{"formula": "orthorhombic In3 O6 W1", "sg": "Amm2", "case": "NM calculation", "xc": "DFT-r2SCAN", "ΔHf [eV/atom]": -1.83}
{"formula": "triclinic Nb3 O6 Y1", "sg": "P1", "xc": "DFT-r2SCAN", "net magnetization [μB per atom]": 0.00}
{"formula": "monoclinic ferrous oxide", "sg": "C2/c", "xc": "r2SCAN+U", "calculated energy gap [eV]": 1.79}
{"formula": "monoclinic N5 Nb1 Ni1 Ti2", "sg": "P2_1", "xc": "DFT-r2SCAN", "net magnetization [μB per atom]": 0.00}